Computed values

compound & space group & system & expt. & functional & remark & result \\
\hline
ordered Zr0.75Hf0.25Si & Pm, no. 6 & - & - & r2SCAN meta-GGA & - & average distance from the Hf site to its 7 nearest neighbors 2.771 Å \\
Ga2Ru & I4/mmm, no. 139 & - & - & r2SCAN meta-GGA & - & volume 14 Å³ per atom \\
NbTaGe & Fmmm, no. 69 & +2% [001] uniaxial strain & - & DFT (PBEsol) & - & electronic density of states near the Fermi level (within about 0.2 eV) 0.682 states/eV per atom; strain energy per atom 5.346 meV per atom; σ (uniaxial, tension positive) 5.009 GPa \\
Al4RuTi & Amm2, no. 38 & - & - & rMS-RPBEl & - & electronic density of states near the Fermi level (within about 0.2 eV) 0.446 states/eV per atom \\
LiCsO & P4/nmm, no. 129 & - & - & TPSS & doubtful: it relaxed to a cell whose proportions differ from the given one's by over 8% & theoretical minimum direct band gap 1.000 eV \\
Au2LaBaAs2 & P-3m1, no. 164 & - & - & DFT (PBEsol) & - & formation energy from the elements -1.0 eV/atom \\
Al5NAs4 & Imm2, no. 44 & - & - & r2SCAN+rVV10 & - & formation energy from the elements -0.6 eV/atom \\
gallium sesquiselenide & Cc, no. 9 & same cell size and shape as Ga2S3 & unstrained Ga2Se3 (β, Cc): band gap = 1.98 eV (300 K, electrical) & HSE12 & - & theoretical minimum direct band gap 2.434 eV \\
TaSr2RbO5 & Immm, no. 71 & - & - & r2SCAN meta-GGA & - & lowest optical phonon frequency at Γ (imaginary shown as negative) 76.93 cm⁻¹; average ε∞ 3.666; static refractive index n(0) averaged over directions 1.915 \\
RhNi2Ag3 & P4/mmm & - & - & HSE06 hybrid DFT & doubtful; without LO-TO splitting & highest-frequency Γ mode without LO–TO splitting 200 cm⁻¹ \\
Al3PAsSb & Cm, no. 8 & - & - & DFT-LDA & doubtful & hole conductivity effective mass (directional harmonic mean) 0.412 m0 \\
In6PAs4Sb & P3m1, no. 156 & - & - & PET-OMAD-S (machine-learned potential) & without LO-TO splitting & highest-frequency Γ mode without LO–TO splitting 299 cm⁻¹ \\
SnGe2N4 & Imma, no. 74 & +0.5% (010) biaxial strain & - & r2SCAN meta-GGA & - & lowest optical phonon frequency at Γ (imaginary shown as negative) 108.5 cm⁻¹; average lattice thermal conductivity at 300 K 24.91 W/m-K; κl,avg (300 K, no isotope scattering) 25.91 W/m-K \\
Al2MnTi & P4/mmm, no. 123 & - & - & HSE06 hybrid DFT & - & net spin moment 1.2 μB per atom \\
ordered Cd0.6Zn0.4Se0.2Te0.8 & I-4m2, no. 119 & - & - & DFT-LDA & - & bulk modulus B 57 GPa \\
In2CdGeSb2As2 & Fmm2, no. 42 & - & - & PET-OMat-S+D3(BJ) (machine-learned potential) & - & bulk modulus B 49 GPa \\